Simulation summary

| Formula | Case | Method | In(central)–O(leaving) Wiberg index | net atomic charge of the indium centre from intrinsic atomic orbitals [e] | q_IAO(leaving O) [e] | Wiberg index for the partially formed In-Cl bond |
|---|---|---|---|---|---|---|
| the first transition state in the aqueous cleavage of the In-O bond of In(OH)2(H2O)-OSi(OH)3 (a cluster model of a silicate of In) by HCl | 3 further explicit waters, etchant at 1 mol/L, its parts already together, a path on which the metal first binds the new group; at this point: In-Cl forms | ωB97M-V/SMD//B3LYP-D4 | 0.46 | 1.50 | -1.04 | 0.27 |